Computed values

Q: What does B1WC give for rhombohedral MoS2 (-1.6% isotropic strain within the (0001) plane)?
A: The computed minimum direct band gap is 2.695 eV.

Q: What does r²SCAN give for CaMg2NSb in #123?
A: The hole effective mass (harmonic mean over directions) is 0.135 m_e and the 50th-percentile optical transition energy is 3.382 eV.

Task: estimate the PET-OMat-S (machine-learned potential) result for Sr2PdAgP2 in #187 (remark: without LO-TO splitting).
Answer: highest Γ-point phonon frequency 254 cm-1

Q: What does PET-OMat-S (machine-learned potential) give for InGa5PSb5 in #25 (remark: without LO-TO splitting)?
A: The highest Γ-point phonon frequency is 285 cm-1.

Task: estimate the PBEsol+SOC result for Sc3MgIn2 in P4/mmm.
Answer: computed VBM–CBM gap 0.00 eV

Q: What does optB88-vdW give for WOF3 in #63 (+2.4% isotropic strain within the (100) plane)?
A: The V/N is 13.2 A^3/atom.

Q: What does r²SCAN give for WV2S5Te in #8 (remark: doubtful: it includes the strain energy of another functional's geometry)?
A: The E_f is -0.86 eV per atom.

Task: estimate the LAK result for ordered Hf0.5Zr0.5SiAs in #99.
Answer: E_f -0.64 eV per atom